Calculated properties

With DFT-PBEsol, we obtain for the (001) surface of In2SnO5 [Cmcm] (5.2 Å film) an ionization potential of 5.68 eV. Calculations on CaPtSiGe2 [I4mm] with DFT-HSE06 yield a calculated band gap of 0.00 eV.